DFT results

Formula  System  Functional  Remark  Result
benzaldehyde adsorbed on amorphous SiO2 with 4.1 Si-CH3 per nm²  molecular adsorption, coverage 0.69 nm⁻²  r2SCAN+rVV10  one small patch, and a learned potential made the glass; at best metastable, as a reacted form is lower in r2SCAN+rVV10  slab deformation energy 0.08 eV; energy cost of distorting the adsorbate from its free geometry to its adsorbed geometry 0.00 eV; adsorbate-slab interaction energy, excluding deformation energies -0.83 eV; nonlocal dispersion contribution to the adsorption energy -0.54 eV
the gas-phase dissociative ionization e⁻ + ClF2 → ClF⁺ + F + 2 e⁻  -  PBE0-D3(BJ)//ωB97X-D3(BJ)  not checked against measurements  thermochemical threshold E<sub>th</sub>(0 K) 13.40 eV